Crystal	System	Theory	Remark	Energy to desorb the etch product [eV]
β-ZrF4(100)	reaction Zr(OiPr)* + 3 F* → Zr vacancy + ZrF3(OiPr)(g) at a top Zr atom (originally bonded to 6 F), 1.54 nm² cell	rev-vdW-DF2//r2SCAN+rVV10	not checked against measurements	3.08